When monoclinic Al2EuCl8 (No. 13) is calculated with r2SCAN+rVV10, the pressure derivative of the band gap is -71.8 meV/GPa, the calculated volume deformation potential of the band gap aV is 0.98 eV, the calculated slope of the minimum direct gap vs. ln(V/V0) is 0.96 eV, the d ln μ/d ln V of the magnetic moment μ is 0.00 and the inverse volume compressibility is 13.6 GPa. We ran r2SCAN on rhombohedral ReCsF6 (No. 148) and found that its pressure derivative of the band gap is -41.8 meV/GPa, its calculated volume deformation potential of the band gap aV is 0.58 eV, its calculated slope of the minimum direct gap vs. ln(V/V0) is 0.47 eV, its d ln μ/d ln V of the magnetic moment μ is 0.00 and its inverse volume compressibility is 13.8 GPa. When hexagonal Sn3Ca2O8 (No. 186) is calculated with r2SCAN, the pressure derivative of the band gap is 48.0 meV/GPa, the calculated volume deformation potential of the band gap aV is -5.18 eV, the calculated slope of the minimum direct gap vs. ln(V/V0) is -5.35 eV and the inverse volume compressibility is 108 GPa. When monoclinic CuBiSrOSe2 (No. 11) is calculated with r2SCAN, the pressure derivative of the band gap is 33.2 meV/GPa, the calculated volume deformation potential of the band gap aV is -1.68 eV, the calculated slope of the minimum direct gap vs. ln(V/V0) is -1.69 eV and the inverse volume compressibility is 50.5 GPa. We ran r2SCAN on trigonal ZrHg3S2F6 (No. 164) and found that its pressure derivative of the band gap is -54.3 meV/GPa, its calculated volume deformation potential of the band gap aV is 1.51 eV, its calculated slope of the minimum direct gap vs. ln(V/V0) is 1.91 eV and its inverse volume compressibility is 27.8 GPa. When tetragonal lanthanum oxide fluoride (No. 129) is calculated with r2SCAN, the pressure derivative of the band gap is 13.9 meV/GPa, the calculated volume deformation potential of the band gap aV is -1.60 eV, the calculated slope of the minimum direct gap vs. ln(V/V0) is -1.59 eV and the inverse volume compressibility is 114 GPa. When YAg(SO4)2 (P21/m) is calculated with r2SCAN, the pressure derivative of the band gap is 15.2 meV/GPa, the calculated volume deformation potential of the band gap aV is -0.60 eV and the inverse volume compressibility is 39.4 GPa. We ran r2SCAN on monoclinic Li2Sn(OH)6·2H2O (No. 14) and found that its pressure derivative of the band gap is 79.1 meV/GPa, its calculated volume deformation potential of the band gap aV is -2.66 eV, its calculated slope of the minimum direct gap vs. ln(V/V0) is -2.44 eV and its inverse volume compressibility is 33.6 GPa. We ran r2SCAN on trigonal NbCaSbO6 (No. 163) and found that its pressure derivative of the band gap is 11.2 meV/GPa, its calculated volume deformation potential of the band gap aV is -1.06 eV, its calculated slope of the minimum direct gap vs. ln(V/V0) is -1.10 eV and its inverse volume compressibility is 94.2 GPa. When rhombohedral yttrium cyanamide (No. 167) is calculated with r2SCAN, the pressure derivative of the band gap is 12.9 meV/GPa, the calculated volume deformation potential of the band gap aV is -0.87 eV, the calculated slope of the minimum direct gap vs. ln(V/V0) is -1.73 eV and the inverse volume compressibility is 67.1 GPa. When C8H14O12Sr2 (P21/c) is calculated with r2SCAN+rVV10, the pressure derivative of the band gap is -49.3 meV/GPa, the calculated volume deformation potential of the band gap aV is 1.94 eV, the calculated slope of the minimum direct gap vs. ln(V/V0) is 1.65 eV and the inverse volume compressibility is 39.4 GPa. When monoclinic Mg2Se3O8 (No. 15) is calculated with r2SCAN, the pressure derivative of the band gap is 16.4 meV/GPa, the calculated volume deformation potential of the band gap aV is -0.69 eV, the calculated slope of the minimum direct gap vs. ln(V/V0) is -0.56 eV and the inverse volume compressibility is 42.0 GPa.